Simulation summary

NpN (space group P6$_3$/mmc) by PBEsol => calculated band gap 0.00 eV; vs measured: NpN (phase not stated): band gap = 0 eV (metallic, no gap)
FeCr$_3$ (space group Pm-3n) by HSEsol (remark: doubtful) => calculated band gap 0.00 eV
Sn$_3$Ni$_3$Cu (space group Cm), cell parameters taken from AuNi$_3$Sn$_3$ by HISS => calculated band gap 0.00 eV
Co$_4$GeSi (space group P4/mmm) by PBEsol+SOC => calculated band gap 0.00 eV
BiAgBa (space group P6$_3$/mmc) by PBEsol => calculated band gap 0.00 eV
In$_2$Co$_2$Rh$_4$BC (space group I4/mmm) by PBEsol => calculated band gap 0.00 eV
SrMgO4 (space group C2), +1% biaxial strain in the (100) plane by HSE06 => calculated band gap 4.88 eV
LaPO$_4$ (space group I4$_1$/a) by HSE06 => calculated band gap 6.92 eV; vs measured: LaPO4 (P21/c): band gap = 8.7 eV
VNbO$_5$ (space group P4/nmm) by sX-LDA => calculated band gap 2.96 eV
Ge4Si5C3 (space group P3m1), -0.8% biaxial strain in the (0001) plane by GFN1-xTB (tight binding) => calculated band gap 0.00 eV
In3PAsSb (space group Pm), -2.4% uniaxial strain along [100] by LDA => calculated band gap 0.00 eV
PtCs$_2$Te$_2$ (space group Immm) by DD-r2SCANH => calculated band gap 1.98 eV
Mo$_3$ZrS$_7$Te (space group P3m1) by LDA => calculated band gap 0.00 eV
Ni$_2$PtCoSi$_4$ (space group I4mm), biaxially strained by -1.2% in the (001) plane by mTASK => calculated band gap 0.00 eV
Pd$_2$C (space group I4/mcm) by HSE06 (remark: doubtful) => calculated band gap 0.00 eV
CsRbPdC2 (space group P3m1) by HSE06 => calculated band gap 2.55 eV